Simulation summary

Within r2SCAN, Cd2UO5 [C2/c] (at 300 K) is found to have a phononic part of the thermal conductivity of 1.4 W/mK, a lattice thermal conductivity κl in the absence of isotopic disorder of 1.4 W/mK, a polycrystalline lattice thermal conductivity (100 nm grain size) of 1.3 W/mK, a thermal diffusivity α (lattice only) of 0.61 mm²/s, a constant-volume heat capacity of 2.36 MJ/(m³ K) and a heat-capacity-weighted mean anharmonic linewidth relative to frequency (%) of 5.4. NaBiF₆ (sodium hexafluorobismuthate) [R-3] was studied in r2SCAN, where its highest polar longitudinal optical phonon frequency equals 598 cm-1. Within r²SCAN+U, Ba3Sn2MoO9 [C2/m] is found to have a phonon contribution to the Helmholtz free energy (T = 50 K) of 54 meV/atom, a phonon contribution to the Helmholtz free energy (T = 100 K) of 52 meV/atom, a phonon contribution to the Helmholtz free energy (T = 200 K) of 40 meV/atom, a phonon contribution to the Helmholtz free energy (T = 298 K) of 20 meV/atom, a phonon contribution to the Helmholtz free energy (T = 600 K) of -81 meV/atom and a phonon contribution to the Helmholtz free energy (T = 1000 K) of -272 meV/atom. Within r2SCAN, Ba₂InLaO₅ [Cmc2₁] is found to have a highest longitudinal piezoelectric constant e of 0.17 C/m², a maximum longitudinal piezoelectric strain coefficient of 1.8 pC/N, a maximum shear piezoelectric charge constant of 5.5 pC/N, a hydrostatic piezoelectric strain coefficient (magnitude) of 1.5 pC/N, a longitudinal g_max of 9.9 mV m/N and a maximum k_t² of 0.2 %. Ag₃Ge₃P₆Sn₂ [I-43m] was studied in r2SCAN, where its √⟨u²⟩ per Cartesian component for Ag at 298 K equals 0.124 Å, its √⟨u²⟩ per Cartesian component for Sn at 298 K equals 0.094 Å, its √⟨u²⟩ per Cartesian component for Ge at 298 K equals 0.084 Å and its √⟨u²⟩ per Cartesian component for P at 298 K equals 0.087 Å. NiGeTeO6 [P-31c] was studied in r²SCAN+U, where its mean onsite force constant of the nickel atoms equals 133 N/m, its mean onsite force constant of the germanium atoms equals 449 N/m, its mean onsite force constant of the tellurium atoms equals 780 N/m and its mean onsite force constant of the oxygen atoms equals 269 N/m. Ag3AsO4 [R3c] was studied in r2SCAN (remark: without LO-TO splitting), where its top zone-centre optical mode equals 799 cm-1. Within HSE06 with spin–orbit coupling, p-type carriers in O₉Pb₃Ti₂Zr [Pmm2] is found to have a thermopower S with 1e+18 carriers/cm³ at 600 K of 577 uV/K, a thermopower S with 1e+19 carriers/cm³ at 600 K of 379 uV/K, a thermopower S with 1e+20 carriers/cm³ at 600 K of 192 uV/K and a thermopower S with 1e+21 carriers/cm³ at 600 K of 58 uV/K. Within HSE06, Na₃TiCl₆ (sodium hexachlorotitanate(III)) [P2₁/c] is found to have a high-frequency dielectric constant ε∞ of 2.82, a refractive index of 1.68, a birefringence δ of 0.017, a sub-bandgap reflectance of 0.064 and an electronic polarizability of 20.7 Å³ per formula unit. Within r2SCAN, MoO₃ (molybdic oxide) [Pna2₁] is found to have a na of 2.087, a refractive index for light polarized along the b axis of 2.219 and a refractive index for polarisation parallel to the c-axis of 2.573. In the lab, MoO3 (Pnma) shows a refractive index of 2.3. Within r²SCAN+rVV10, Ca₃Sb₂ (tricalcium diantimonide) [P-3m1] (at 300 K) is found to have a 50% thermal conductivity accumulation frequency of 35 cm-1 and a 90% thermal conductivity accumulation frequency of 87 cm-1. Within r2SCAN, AlCo₂Mn [Fm-3m] is found to have a phonon contribution to the Helmholtz free energy (T = 50 K) of 47 meV/atom, a phonon contribution to the Helmholtz free energy (T = 100 K) of 46 meV/atom, a phonon contribution to the Helmholtz free energy (T = 200 K) of 36 meV/atom, a phonon contribution to the Helmholtz free energy (T = 298 K) of 17 meV/atom, a phonon contribution to the Helmholtz free energy (T = 600 K) of -82 meV/atom and a phonon contribution to the Helmholtz free energy (T = 1000 K) of -271 meV/atom. Within r2SCAN, Al₄BaS₇ [Pmn2₁] is found to have a √⟨u²⟩ per Cartesian component for Ba at 298 K of 0.164 Å, a √⟨u²⟩ per Cartesian component for Al at 298 K of 0.100 Å and a √⟨u²⟩ per Cartesian component for S at 298 K of 0.109 Å. Within r2SCAN, Ta2V3Si [P63/mmc] is found to have a phonon cutoff energy of 54 meV. Within r²SCAN with spin–orbit coupling, electron transport in Cl₆Rb₂Se [Fm-3m] is found to have a thermopower S with 1e+18 carriers/cm³ at 600 K of -628 uV/K, a thermopower S with 1e+19 carriers/cm³ at 600 K of -430 uV/K, a thermopower S with 1e+20 carriers/cm³ at 600 K of -238 uV/K and a thermopower S with 1e+21 carriers/cm³ at 600 K of -78 uV/K. Within r2SCAN, AgPS₂ [R-3] (at 300 K) is found to have a frequency ω at which the normalized cumulative κL of 100 nm grains reaches 50% of 25 cm-1 and a frequency ω at which the normalized cumulative κL of 100 nm grains reaches 90% of 40 cm-1.